First-principles data

Calculations on monoclinic copper germanium sulphide with r2SCAN + spin-orbit coupling (remark: The undoped crystal's own electrons and holes change the coefficient by 10 μV/K or more up to 10¹⁹ per cm³ at 600 K and up to 10¹⁹ at 900 K, and the second set's often at heavier doping and lower temperature too. Those values, of which some even have their sign reversed, hang on the gap, and on giving electrons and holes the same relaxation time. r2SCAN usually makes a gap too narrow. HSE06 gives these bands a gap of 1.20 eV) yield an electrical conductivity per relaxation time σ/τ of the undoped material at 300 K of 0.00046 ×10¹⁸ per Ω m s, an electrical conductivity per relaxation time σ/τ of the undoped material at 600 K of 0.080 ×10¹⁸ per Ω m s and an electrical conductivity per relaxation time σ/τ of the undoped material at 900 K of 0.55 ×10¹⁸ per Ω m s. Calculations on Sn2B2O5 [P1] with r²SCAN yield a powder SHG coefficient of 2.32 pm/V, a maximum SHG coefficient d for parallel pump and harmonic polarizations of 3.75 pm/V and a Miller δ of 0.065 pm/V. Calculations on antifluorite dirhodium phosphide with r²SCAN yield an average on-site IFC (Rh) of 233 N/m and an average on-site IFC (P) of 194 N/m. Calculations on p-type transport in tetragonal caesium azide with HSE06 + spin-orbit coupling yield a thermoelectric power (TEP) at 600 K with doping of 1e+18 per cubic centimetre of 868 uV/K, a thermoelectric power (TEP) at 600 K with doping of 1e+19 per cubic centimetre of 669 uV/K, a thermoelectric power (TEP) at 600 K with doping of 1e+20 per cubic centimetre of 471 uV/K and a thermoelectric power (TEP) at 600 K with doping of 1e+21 per cubic centimetre of 274 uV/K. With r2SCAN and HSE06, we obtain for Cu4 O17 P4 Sr1 Ti1 [P42₁2] (remark: signs depend on the cell's orientation) a d14 coefficient of 8.6 pC/N. With r2SCAN+rVV10, we obtain for Ag1 Al1 Sn1 Te4 [I4̄] a vib. free energy (50 K) of 22 meV/atom, a vib. free energy (100 K) of 14 meV/atom, a vib. free energy (200 K) of -15 meV/atom, a vib. free energy (298 K) of -55 meV/atom, a vib. free energy (600 K) of -221 meV/atom and a vib. free energy (1000 K) of -502 meV/atom. Calculations on CrPSe4 [C2/m] with r2SCAN+rVV10 yield a one-dimensional rms displacement of Cr atoms at 298 K of 0.097 Å, a one-dimensional rms displacement of P atoms at 298 K of 0.099 Å and a one-dimensional rms displacement of Se atoms at 298 K of 0.111 Å. Calculations on Co1 Li6 O4 [P4₂/nmc] (at 600 K) with r2SCAN+U yield a κph ∥ a of 3.0 W/m-K, a lattice thermal conductivity along [010] of 3.0 W/m-K and a κL,c of 3.4 W/m-K. With HSE06 + spin-orbit coupling, we obtain for MgCd3Te4 [I-42m] a thermopower S (undoped, T = 900 K) of -617 uV/K. Calculations on Ir2 S4 Zn1 [Fd3̄m] with r²SCAN yield a cell volume per atom of 18 Å³ per atom. Calculations on Li5Pt2H9 [I4/mcm] with HSE06 + spin-orbit coupling yield an equilibrium electron-hole pair density of the undoped crystal at 600 K of 3.3e+16 cm⁻³ and an equilibrium electron-hole pair density of the undoped crystal at 900 K of 7.1e+17 cm⁻³. Calculations on Ba4 N4 Zr1 [P1̄] with HSE yield an electronic dielectric constant of 6.10, a n of 2.47, a n_max − n_min of 0.129, an optical reflectivity at photon energies below Eg of 0.179 and an electronic polarizability of 30.5 Å³ per formula unit.